First-principles data

Fe3C [Pnma]
functional: PBEsol
formation enthalpy: -0.03 eV atom⁻¹
measured: formation enthalpy 21 kJ/mol (cementite)

Ga2TeS4 [C2/m]
functional: rev-vdW-DF2
formation enthalpy: -0.55 eV atom⁻¹

tetragonal Sr2AlBiO6 [I4/m, No. 87]
functional: LDA
remark: doubtful: it includes the strain energy of another functional's geometry
formation enthalpy: -2.67 eV atom⁻¹

Zr3S2Se4 [P3m1]
functional: LDA
remark: doubtful: it includes the strain energy of another functional's geometry
formation enthalpy: -1.44 eV atom⁻¹